Simulation summary

[LAK] SnSiO4 in Cmmm, (010) slab, film 12.9 angstroms in thickness: ionization potential = 7.58 eV
[MACE-MPA-0 (machine-learned potential)] LiNaO4 in P2/m: volume = 11.7 Å³ per atom
[PET-OMat-S (machine-learned potential)] TlMg2Ba in Fm-3m, (110) slab, film 8.1 angstroms in thickness: surface energy = 0.36 J/m²
[PBEsol] AuLiAsCl in Pmmn, (010) slab, film 9.5 angstroms in thickness: density of states within about 0.2 eV of the Fermi level = 0.154 states/eV per atom